compound  space group  theory  span between the two doping limits [eV]
anti-Ruddlesden–Popper Ca4As2O  I4/mmm, #139  derived from HSE06, and from the study of doping limits (r²SCAN+rVV10, against HSE06's band edges)  2.79
Sr2Cu2MgO2S2  I4/mmm, #139  derived from HSE06, and from the study of doping limits (r²SCAN, against HSE06's band edges)  0.97
HgGa4Sb4Te  R3m, #160  derived from HSE06, and from the study of doping limits (r²SCAN+rVV10, against HSE06's band edges)  0.37
Sc4C3  I-43d, #220  derived from HSE06, and from the study of doping limits (r²SCAN+rVV10, against HSE06's band edges)  1.81
CuIn2AsTe2  I-4m2  derived from HSE06, and from the study of doping limits (r²SCAN, against HSE06's band edges)  0.87
CdZnGe2As4  I-4  derived from HSE06, and from the study of doping limits (r²SCAN, against HSE06's band edges)  1.06
KSmTe2  R-3m  derived from HSE06, and from the study of doping limits (r²SCAN+rVV10, against HSE06's band edges)  2.64